At the LAK on r2SCAN geometries level, an In atom (neighbours O at 2.06, 2.12, 2.15 and 2.16 Å; nearest metal Zn at 2.82 Å; 2.1 Å from the defect) at an O vacancy with one H 3.0 Å away (charge 0; as H on metal; the missing O was bonded to 1 In, 1 Ga and 1 Zn; the metals nearest to the vacant site are Zn at 1.7 Å, In at 2.1 Å, Ga at 2.5 Å, Zn at 3.2 Å and Zn at 3.5 Å) in amorphous phase of InGaZnO4 (270 K/ps quench) (remark: a learned potential made the glass; this form is never the stable one in HSE06) shows a s-channel spin population in the atom's projector augmented-wave sphere of 0.036 electrons, an atomic p spin population (PAW sphere) of 0.047 electrons and a d-projected spin population within the atomic PAW sphere of 0.021 electrons.